Calculated properties

Calculations on a neutral Si vacancy in SnGeSi2O8 (space group P-4) (48-atom cell) with HSE (remark: doubtful) yield a theoretical largest gap near EF of 2.290 eV.
With r2SCAN+rVV10, we obtain for the Ru2CoNi2Al3(11-20) surface (space group R3m) (6.1 Å film) an electronic density of states near the Fermi level (within about 0.2 eV) of 0.525 states/eV per atom, a spin polarization P close to the Fermi level of -20.46 % and a maximum atom-resolved spin moment of 2.234 Bohr magnetons.
With MEAM (force field), we obtain for Pd2Ni (space group Immm) a lowest optical phonon frequency at Γ (imaginary shown as negative) of 130.7 1/cm.
With GGA-PBEsol, we obtain for Cs3KNa4Se2Te2 (space group I4mm) a density ρ of 3.754 g/cc, a ⟨dNN⟩ of 3.222 Å, a lattice parameter along the a axis of 7.086 Å, a c lattice constant of 16.61 Å, a mean K–neighbor distance (9 nearest neighbors) of 3.759 Å and a mean Cs–neighbor distance (9 nearest neighbors) of 3.772 Å.